First-principles data

formula & symmetry & theory & remark & result \\
\hline
Y(CO₃)F & P-62m, no. 189 & r2SCAN & has imaginary modes & frequency of the most unstable phonon mode -109 cm-1; frequency of the highest phonon mode 1637 cm-1; maximum ωLO(Γ) 1631 cm-1 \\
YCu₂ScO₄ & P-3m1, no. 164 & r2SCAN & has imaginary modes & frequency of the most unstable phonon mode -19 cm-1; frequency of the highest phonon mode 737 cm-1 \\
K2PuCl6 & P-1 & r2SCAN+rVV10 & has imaginary modes & frequency of the most unstable phonon mode -40 cm-1; frequency of the highest phonon mode 306 cm-1 \\
Bi2O3 & P63mc & r2SCAN & has imaginary modes & frequency of the most unstable phonon mode -79 cm-1; frequency of the highest phonon mode 612 cm-1; maximum ωLO(Γ) 612 cm-1 \\
La₃ScAl₂O₉ & P-3m1, no. 164 & r2SCAN & has imaginary modes & frequency of the most unstable phonon mode -187 cm-1; frequency of the highest phonon mode 822 cm-1 \\
WO3 & P-421m & r2SCAN & has imaginary modes & frequency of the most unstable phonon mode -59 cm-1; frequency of the highest phonon mode 1089 cm-1; maximum ωLO(Γ) 1060 cm-1 \\
Y2MgVO6 & R-3 & r2SCAN+U & has imaginary modes & frequency of the most unstable phonon mode -387 cm-1; frequency of the highest phonon mode 749 cm-1 \\
Ba₂ZrW₂N₆ & R-3m, no. 166 & r2SCAN & has imaginary modes & frequency of the most unstable phonon mode -76 cm-1; frequency of the highest phonon mode 1050 cm-1 \\